Simulation summary

crystal; case; theory; remark; dissociation energy at 0 K [eV]
dissociation of gaseous Si(SiH3)Cl2⁺ into Si(SiH3)Cl and Cl⁺; -; ωB97M-V//ωB97X-D3(BJ); not checked against measurements; 9.31
gas-phase dissociation PhSH⁺ → C6H5S (SMILES [S]c1ccccc1) + H⁺; parent molecule: benzenethiol; ωB97M-V//ωB97X-D3(BJ); not checked against measurements; 8.64